Computed values

PBEsol on r²SCAN+rVV10 geometries run on shorted Hf0.5Zr0.5O2-based FeCAP (Pca21 phase, (111) orientation) with Rh(111) electrodes, 6 cation planes thick, ordered alloy, fcc Rh strained to fit the film, abrupt single-domain model, polarization counted from cubic fluorite, with 1/2 O removed and 1/2 F added for each outermost cation at its top interface, polarized away from the top interface (remark: not checked against measurements) finished: top-contact Schottky barrier for electrons minus that of the stoichiometric contact = -0.28 eV
LDA on r²SCAN+rVV10 geometries run on short-circuited Pt/BaTiO3/Pt heterostructure (tetragonal P4mm film, all layers (001)-oriented), 17 cation planes thick, ending in TiO2, fcc Pt strained to fit the film, abrupt single-domain model, with Nb in place of all the outermost cations at its top interface, polarized toward the top interface (remark: not checked against measurements; a band edge may be pinned at the Fermi level; carriers spilled into the film in r2SCAN+rVV10, so barriers and fields reflect a pinned band edge, not the interface in the reference capacitor) finished: top-contact Schottky barrier for electrons minus that of the stoichiometric contact = 0.73 eV
RPBE on r²SCAN+rVV10 geometries run on wurtzite Al0.67Sc0.33N(0001) film sandwiched between two Mo(110) electrodes under short-circuit boundary conditions, 8 cation planes thick, ordered alloy with zigzag chains of the rarer cation, bcc Mo strained to fit the film, abrupt single-domain model, with 1/3 N removed and 1/3 O added for each outermost cation at its top interface, polarized toward the top interface (remark: not checked against measurements) finished: top-contact Schottky barrier for electrons minus that of the stoichiometric contact = -0.53 eV
LDA on r²SCAN+rVV10 geometries run on short-circuited Ru(0001)/Pca2_1-Hf0.5Zr0.5O2(111)/Ru(0001) heterostructure, 6 cation planes thick, ordered alloy, hcp Ru strained to fit the film, abrupt single-domain model, polarization counted from cubic fluorite, with Sn in place of all the outermost cations at its top interface, polarized toward the top interface (remark: not checked against measurements) finished: top-contact Schottky barrier for electrons minus that of the stoichiometric contact = 0.18 eV
RPBE on r²SCAN+rVV10 geometries run on MFM capacitor at V = 0 (film: Pca21 Hf0.5Zr0.5O2 (001), both electrodes: TiN (111) with Ti termination), 8 cation planes thick, ordered alloy, rock-salt TiN strained to fit the film, abrupt single-domain model, polarization counted from cubic fluorite, with 1/2 F added for each outermost cation at its top interface, polarized toward the top interface (remark: not checked against measurements; sensitive to spin; the reference film became distorted at an interface) finished: top-contact Schottky barrier for electrons minus that of the stoichiometric contact = 0.38 eV
r²SCAN+rVV10 run on a shorted capacitor of tetragonal (P4mm) PbTiO3 (001) between Pt(001) electrodes, 17 cation planes thick, ending in TiO2, fcc Pt strained to fit the film, abrupt single-domain model, with Al in place of all the outermost cations at its top interface, polarized toward the top interface, reached by spontaneous reversal from the opposite polarity (remark: not checked against measurements; carriers spilled into the film in r2SCAN+rVV10, so barriers and fields reflect a pinned band edge, not the interface) finished: shift of the top interface's electron barrier from the stoichiometric interface's (with the stoichiometric capacitor polarized the opposite way) = -0.91 eV
PBEsol on r²SCAN+rVV10 geometries run on P4mm PbTiO3(001) slab between two RuO2-terminated SrRuO3(001) electrodes held at the same potential, 17 cation planes thick, ending in PbO, cubic perovskite SrRuO3 strained to fit the film, abrupt single-domain model, with La in place of all the outermost cations at its top interface, polarized away from the top interface (remark: not checked against measurements; sensitive to spin; carriers spilled into the film in r2SCAN+rVV10, so barriers and fields reflect a pinned band edge, not the interface; a band edge is near the Fermi level in r2SCAN+rVV10, so carriers may spill into the film in the reference capacitor) finished: top-contact Schottky barrier for electrons minus that of the stoichiometric contact = -0.54 eV
RPBE on r²SCAN+rVV10 geometries run on MFM capacitor at V = 0 (film: Pca21 Hf0.5Zr0.5O2 (001), both electrodes: RuO2 (100) with O termination), 8 cation planes thick, ordered alloy, rutile RuO2 strained to fit the film, abrupt single-domain model, polarization counted from cubic fluorite, with 1/2 N added for each outermost cation at its top interface, polarized toward the top interface (remark: not checked against measurements; sensitive to spin; sensitive to spin in the reference capacitor; the reference film became distorted at an interface) finished: top-contact Schottky barrier for electrons minus that of the stoichiometric contact = 1.14 eV
LDA on r²SCAN+rVV10 geometries run on a shorted capacitor of polar (Pca21) Hf0.5Zr0.5O2 (111) between Pt(111) electrodes, 6 cation planes thick, ordered alloy, fcc Pt strained to fit the film, abrupt single-domain model, polarization counted from cubic fluorite, with 1 O removed for each outermost cation at its top interface, polarized away from the top interface (remark: not checked against measurements; an electrode reconstructed in the reference capacitor) finished: top-contact Schottky barrier for electrons minus that of the stoichiometric contact = -0.68 eV
RPBE on r²SCAN+rVV10 geometries run on short-circuited Ru(0001)/Pca2_1-ZrO2(111)/Ru(0001) heterostructure, 6 cation planes thick, hcp Ru strained to fit the film, abrupt single-domain model, polarization counted from cubic fluorite, with 1/2 O removed for each outermost cation at its top interface, polarized toward the top interface (remark: not checked against measurements) finished: top-contact Schottky barrier for electrons minus that of the stoichiometric contact = -0.38 eV
RPBE on r²SCAN+rVV10 geometries run on short-circuited Mo(110)/Pca2_1-Hf0.5Zr0.5O2(001)/Mo(110) heterostructure, 8 cation planes thick, ordered alloy, bcc Mo strained to fit the film, abrupt single-domain model, polarization counted from cubic fluorite, with Sr in place of all the outermost cations and 1 O removed for each outermost cation at its top interface, polarized away from the top interface (remark: not checked against measurements) finished: top-contact Schottky barrier for electrons minus that of the stoichiometric contact = 0.66 eV
LDA on r²SCAN+rVV10 geometries run on MFM capacitor at V = 0 (film: Pca21 ZrO2 (001), both electrodes: TiN (111) with Ti termination), 8 cation planes thick, rock-salt TiN strained to fit the film, abrupt single-domain model, polarization counted from cubic fluorite, with 1/2 O removed and 1/2 N added for each outermost cation at its top interface, polarized away from the top interface (remark: not checked against measurements; a band edge is near the Fermi level in r2SCAN+rVV10, so carriers may spill into the film; electrons in the film probably pin an interface's barrier; a band edge is near the Fermi level in r2SCAN+rVV10, so carriers may spill into the film in the reference capacitor; electrons in the film probably pin an interface's barrier in the reference capacitor) finished: top-contact Schottky barrier for electrons minus that of the stoichiometric contact = 0.11 eV
RPBE on r²SCAN+rVV10 geometries run on short-circuited Mo(110)/Pca2_1-ZrO2(001)/Mo(110) heterostructure, 8 cation planes thick, bcc Mo strained to fit the film, abrupt single-domain model, polarization counted from cubic fluorite, with 1/2 O added for each outermost cation at its top interface, polarized away from the top interface (remark: not checked against measurements) finished: top-contact Schottky barrier for electrons minus that of the stoichiometric contact = -0.14 eV
r²SCAN+rVV10 run on RuAl(110)/Pca2_1-Hf0.5Zr0.5O2(001)/RuAl(110) heterostructure under short-circuit boundary conditions, 8 cation planes thick, ordered alloy, CsCl-type RuAl strained to fit the film, abrupt single-domain model, polarization counted from cubic fluorite, with 1/2 N added for each outermost cation at its top interface, polarized toward the top interface (remark: not checked against measurements) finished: top-contact Schottky barrier for electrons minus that of the stoichiometric contact = -0.29 eV